Calculated properties

At the r²SCAN+rVV10 level, the (103) surface of SrZnBi2 (I4/mmm) shows a work function of 3.31 eV.
According to r²SCAN, the (100) surface plane of La-Mg-Sn compound La3Mg7Sn4 (C2/m) has a work function of 3.04 eV.
At the r²SCAN level, the (10-13) surface plane of V-Pt-Al compound VPtAl (P63/mmc) shows a work function of 4.38 eV.
According to r²SCAN, the (332) surface of Hf4NiIr (I422) has a work function of 4.00 eV.
According to r²SCAN, the (110) surface plane of Rh-Ta-Ga compound Rh2TaGa (I4/mmm) has a work function of 4.32 eV.
According to PBEsol, the (211) surface plane of V-Zn compound V3Zn (Pm-3n) has a work function of 4.17 eV.
At the r²SCAN level, the (001) surface plane of gadolinium cobalt boride (GdCo4B4) (P42/nmc) shows a work function of 3.19 eV.
At the r²SCAN level, the (010) surface plane of CaGeN (C2/m) shows a work function of 4.26 eV.